Calculations on the Hᵢ–Mg(B) pair in BN [F4̄3m, cubic] (charge -1, spin 1/2, about C3v symmetry, nucleus: H with 3 B at 1.61 Å, 1 Mg at 1.67 Å and 3 N at 1.83 Å, part of the defect and with the most spin) with PBEsol on HSE06 geometries (remark: this charge is never the stable one) yield a ¹H Fermi contact coupling of 1137 MHz, an axial component b of the ¹H hyperfine tensor (with A∥ = a + 2b) of 1.10 MHz and an atomic spin population (Voronoi partitioning) of 0.446 electrons.